- amorphous InGaZnO4 of low density (5.53 g/cm³), O atom (bonded to 1 In and 3 Zn; 3.81 Å from the defect) at an O vacancy (charge 0; the missing O was bonded to 1 In, 1 Ga and 1 Zn; nearest metals Ga at 1.6 Å, In at 1.8 Å, Zn at 1.9 Å, Zn at 3.1 Å and Zn at 3.1 Å): HSE06 on r2SCAN geometries (remark: such values missed their lab check; a learned potential made the glass; includes a lasting rearrangement of the glass) nuclear quadrupole coupling constant C_Q of ¹⁷O -3.84 MHz